With PBEsol on r²SCAN geometries, we obtain for one impact of a neutral 35 eV Ar atom on reconstructed β-Si3N4(0001) surface, free of adsorbates (at normal incidence, aiming point 0.1 Å from the highest-lying atom (N), impact line 0.10 Å from top N and 1.47 Å from Si 0.6 Å deeper than the top, slab temperature 0 K, at the maximum of the force on the projectile) (remark: not checked against measurements; one trajectory, not a mean) a PE vs. resting slab + distant projectile of 9.37 eV.